First-principles data

According to RPBE ΔSCF on r2SCAN+rVV10 geometries, a C atom (in C2H5; bonded to 2 H and C, and to Ag of the surface) of the adsorbed product of the step ZnEt2 → ZnEt* + Et* on bare Ag(111) (coverage 0.87 per nm²) (remark: not checked against measurements; the product may have lower forms) has a core-level C 1s binding-energy shift (relative to C bonded to 3 H and C in gaseous ZnEt2, after adding the adsorbate-free surface's work function) of -3.28 eV.

At the DD-RSH-CAM level, rhenium at the cadmium position in zinc-blende cadmium sulphide in F-43m, cubic shows a zero phonon line (electron capture at charge +2) of 1.39 eV, a relaxation energy (electron capture at charge +2) of 0.35 eV, a mean phonon energy (electron capture at charge +2) of 33 meV, a lower bound on the Huang Rhys factor (electron capture at charge +2) of 10.5, a classical barrier to nonradiative capture (electron capture at charge +2) of 0.78 eV and an emission peak if radiative (electron capture at charge +2) of 1.04 eV.